At the rev-vdW-DF2 level, a single Nb adatom on monolayer 1T-SnS2 (remark: the same calculation in r2SCAN+rVV10 missed its lab check on metal adatoms) shows an E_ads (vs. isolated atom, negative = bound) of -6.725 eV.
At the r2SCAN ΔSCF on r2SCAN+rVV10 geometries level, a C atom (in C8H22N2Si; bonded to N and 3 C; C-N 1.48 Å, C-C 1.53 Å) of reacted SiH2(NHtBu)2 (turned into C8H23N2Si (with H from the slab, on Ru)) on H/Ru(0001) (1 ML, fcc hollow) (0.63 nm⁻² coverage) (remark: not checked against measurements; other products may be lower) shows an initial-state part of the C 1s shift (relative to C bonded to N and 3 C in gaseous SiH2(NHtBu)2, after adding the adsorbate-free surface's work function) of 1.65 eV.
At the r2SCAN level, a suspended (10-11)-oriented film, 2.95 nm in thickness, of hexagonal Re (space group P6_3/mmc, no. 194) (N = 28 atomic layers, both surfaces ending in Re, truncated 0.35 Å above the next plane, T = 300 K, J ∥ [1-210], atomic-sphere-projected weights) shows a layer-resolved ballistic conductance fraction (layer 1 from the top) of 5.7 %, a layer-resolved ballistic conductance fraction (layer 2 from the top) of 6.6 %, a layer-resolved ballistic conductance fraction (layer 3 from the top) of 3.0 %, a layer-resolved ballistic conductance fraction (layer 4 from the top) of 2.9 %, a layer-resolved ballistic conductance fraction (layer 5 from the top) of 3.1 % and a layer-resolved ballistic conductance fraction (layer 6 from the top) of 3.3 %.
At the ωB97M-V without VV10//ωB97X-D3(BJ) level, gaseous WCl5(OSiMe3) (name: pentachloro(trimethylsiloxo)tungsten) (remark: not checked against measurements) shows a mean static electronic polarisability of 28.6 Å3.
According to r2SCAN, He at a vacancy trap on the Si sublattice of hexagonal Ti5Si3 (space group P6_3/mcm, no. 193) (He adjacent to 2 Ti) has a lowest of the three local vibrational mode energies of He (host atoms fixed) of 26 meV, an energy quantum of the second-highest of the three localised helium vibrations with the host held fixed of 65 meV and a highest of the three localised-mode energies of helium (frozen host) of 66 meV.
At the r2SCAN+rVV10 on rescaled rev-vdW-DF2 geometries level, the Si/Ti-terminated (131) surface of C54-structured TiSi2 containing one Zn-on-Si point defect at a depth of 4.6 Å (a < b < c setting) (remark: the same calculation in rev-vdW-DF2 missed its lab check on pure metals) shows a substitutional formation energy E_form (Zn supplied by solid zinc, Si removed to solid silicon) of 1.09 eV.
According to r2SCAN molecular dynamics, the recoil ejection of F from the surface of F-modified Mo(100) (5.1 F nm⁻² added to the bare surface) (outermost F atom with 2 F-Mo bonds to the surface, 6.045 eV recoil along the outward surface normal, 0.79 nm² cell, 0 K, single trajectory) (remark: the fragment may still share charge with the slab where its flight was stopped) has a restoring force on the fluorine atom at t = 7.06 fs of 2.65 eV/Å, a restoring force on the fluorine atom at t = 15.05 fs of 2.43 eV/Å, a restoring force on the fluorine atom at t = 22.84 fs of 1.89 eV/Å, a restoring force on the fluorine atom at t = 33.9 fs of 1.07 eV/Å and a restoring force on the fluorine atom at t = 46.8 fs of 0.64 eV/Å.
According to r2SCAN+rVV10, a single vanadium atom on the (110) face of copper (remark: the adatom is metastable, as it's lower once it enters or rearranges the surface) has an energy change upon incorporation by exchange with a surface atom of -0.219 eV.
At the rev-vdW-DF2 level, the elementary step Ir(CH2CH)* + * → Ir* + CH2CH* on Ir(100) (remark: this method puts whole depositions too far uphill) shows a reaction energy with each species adsorbed separately of -0.22 eV.
According to transition-state theory on RPBE//r2SCAN+rVV10, the reaction O-H* + SiMeCl3 → O-SiMeCl2* + HCl (first ligand exchange) on hydroxylated m-HfO2(-111) slab carrying 2.3 terminal OH and 2.3 bridging OH groups per square nanometre (calculated in a cell of 1.31 square nanometers) (remark: r2SCAN+rVV10 missed its lab check on barriers; a lower path may exist) has a log10 of the pseudo-first-order rate constant (s⁻¹) for reaction of a free site with the gas at 1 Torr and 200 °C of -11.4, a log10 of the pseudo-first-order rate constant (s⁻¹) for reaction of a free site with the gas at 1 Torr and 300 °C of -9.3 and a log10 of the pseudo-first-order rate constant (s⁻¹) for reaction of a free site with the gas at 1 Torr and 400 °C of -7.8.
At the r2SCAN+rVV10 level, CF2 adsorbed on bare IrO2(110) (coverage 0.83 per nm², reacted: split into CF (on Ir and O) and F (on Ir), 1 C-F bond opened) (remark: this method missed its lab check; the thin slab distorts; other products may be lower) shows a reactive adsorption energy relative to the gas-phase molecule (negative = exothermic) of -4.76 eV.
At the LAK on r2SCAN geometries level, an O atom (bonded to 2 Ga and 2 Zn; 3.01 Å from the defect) at an O vacancy holding two H (charge +2; as one H on metal and a hydroxyl; the missing O was bonded to 4 Zn; nearest metals Zn at 1.8 Å, Zn at 1.9 Å, Zn at 2.1 Å, Zn at 2.4 Å and Zn at 3.4 Å) in amorphous Ga-Zn oxide (Ga:Zn = 1:2) (remark: such values missed their lab check; a learned potential made the glass) shows a C_Q (e²qQ/h) of ¹⁷O of -3.56 MHz.
At the r2SCAN level, P on Si's site near Si on Co's site in CoSi (space group P213) (remark: another form has nearly the same energy) shows a P offset from the closest perfect-lattice Si site of 0.12 angstrom.
At the PBEsol on r2SCAN geometries level, vacancy-mediated Os diffusion in cubic RuSi (space group Pm-3m, no. 221) (starting from Os_Si + V_Si, lowest-energy pair with Os moved to the Ru site) (remark: not checked against measurements; activation energies built on it missed their lab check) shows a migration barrier in all three dimensions of 1.95 eV and an E_saddle,max (solute hops) − E_min (solute–vacancy pair) of 1.95 eV.
According to PBEsol ΔSCF on r2SCAN geometries, the (Cd_Ga + Sc_Ga) complex in α-GaN (charge -1, atom: Cd with 4 N at 2.18 Å, part of the defect) (remark: such values missed their lab check, which had only other elements) has a Cd 3d BE shift referenced to the cadmium-on-gallium defect with charge -1 of 0.06 eV.
At the HSE06 level, the (Mg_Si + Si_C) complex in 4H-SiC (4H polytype, charge +1, spin 1/2, on the hexagonal site of Si and the quasi-cubic site of C, about Cs symmetry, nucleus: C with 3 Si at 1.87 to 1.99 Å and 1 Mg at 2.14 Å, 2.33 Å from the atom with the most spin, mean of 2 alike) (remark: this charge is never the stable one) shows a ¹³C Fermi contact term a of 38.7 MHz, a ¹³C anisotropic hyperfine parameter b (A∥ = a + 2b) of 6.95 MHz, a local spin population from Voronoi analysis of 0.073 electrons, a site-projected net spin of s character (PAW sphere) of 0.006 electrons and a p-projected spin magnetization within the atom's PAW sphere of 0.039 electrons.
According to r2SCAN+rVV10, the etch step Br(g) → Br (on the site's own Si), with the surface's Si-Si parted (the first reaction of Br• near the Si-Si chain bond of (*Si)(*SiF)SiF2; once the site has reacted with 1 F2) on Si(110):F with one F per top Si (simulation cell with a 1.25 nm² cross-section parallel to the surface) has a r(Si–Br) for the newly formed bond, product of 2.17 angstrom.
At the optB88-vdW on rev-vdW-DF2 geometries level, an ordered monolayer of the phosphonic acid C8H19O3P (R-PO(OH)2 → RPO3H* + ½ H2, R = octyl) on pristine ZrN(100) (areal density 3.18 nm⁻², 1-molecule supercell) (remark: this kind of calculation missed its lab check; such changes were mostly too negative; noisy by about 0.05 eV) shows a work function change upon coating of 0.21 eV.
At the r2SCAN+rVV10 level, one Cl2 molecule on free-standing trigonal-prismatic (1H) monolayer MoS2 with a vacancy cluster of one Mo and all six surrounding S (remark: r2SCAN+rVV10 missed its lab check on the few such cases measured; the empty opening is metastable; one such state, which may not be the lowest) shows an energy of the dissociated, chemisorbed fragments relative to the free molecule of -6.63 eV.
According to HSE06 on r2SCAN geometries, an Rh atom inserted into amorphous CaMgSi2O6 (cell average, taking the minimum-energy configuration from each cell) (remark: not checked against measurements; a learned potential made the glass) has an ε(3+/2+) − E_v of 1.99 eV, an ε(2+/+) − E_v of 2.85 eV, an ε(+/0) − E_v of 3.58 eV and an ε(0/-) − E_v of 3.72 eV.
At the HSE06 level, an O vacancy with added 2 H near the interface of amorphous Al2O3 on ZnO(11-20) (0.5 Å into the ZnO from interface 1) (remark: one site in one model; a metastable level; the passivant doesn't stay bonded at the defect; this method missed its lab check) shows a Fermi level position above the ZnO VBM where the stable charge state changes between +3 and +2 of 0.62 eV.
According to LAK on r2SCAN geometries, an H atom (neighbours Ga at 1.61 Å (which has 3 O), Zn at 1.80 Å (3 O); nearest O at 2.78 and 2.81 Å) at an O vacancy holding one H (charge -1; as H on metal; the missing O was bonded to 1 In, 1 Ga and 2 Zn; nearest metals Ga at 1.9 Å, Zn at 2.1 Å, In at 2.4 Å, Zn at 2.6 Å and In at 3.3 Å) in amorphous In-Ga-Zn-O (In:Ga:Zn = 1:1:4) (remark: such values missed their lab check, which had only other elements; a learned potential made the glass; it may ionize in a larger cell; metals trap two of the electrons, and in HSE06 such forms are almost never as stable as charge +1) has a ²H quadrupole coupling C_Q (eQV_zz/h) of 0.072 MHz and an asymmetry parameter η of the electric field gradient tensor of 0.33.
According to HSE06 on r2SCAN geometries, an O atom (bonded to 1 Ga and 2 Zn; to 1 Ga and 3 Zn without the defect; 3.27 Å from the defect) at interstitial H (charge +1; as a hydroxyl; nearest metals Zn at 2.4 Å, Ga at 2.7 Å, Zn at 2.8 Å, Ga at 2.8 Å and Zn at 2.9 Å) in a-InGaZnO4 at a low density of 5.53 g/cm³ (remark: such values missed their lab check; a learned potential made the glass) has a C_Q (e²qQ/h) of ¹⁷O of 3.98 MHz.
According to HSE06, Zr on Al's site next to Zr on Al's site in wurtzite AlN (space group P63mc) (in its lowest form at each charge) (remark: the spin is unsure; not checked against measurements) has a change in defect formation energy at -1.5% volumetric strain under hydrostatic deformation, charge state 0 of 359 meV, a change in defect formation energy at +1.5% volumetric strain under hydrostatic deformation, charge state 0 of -349 meV, a change in defect formation energy at -2% biaxial strain in the (001) plane for charge state 0 of 1098 meV, a change in defect formation energy at +2% biaxial strain in the (001) plane for charge state 0 of -1067 meV, a formation enthalpy change of the defect in charge state 0 with uniaxial loading along [100] to -1% strain, preferred orientation of 188 meV and a formation enthalpy change of the defect in charge state 0 with uniaxial loading along [100] to +1% strain, preferred orientation of -200 meV.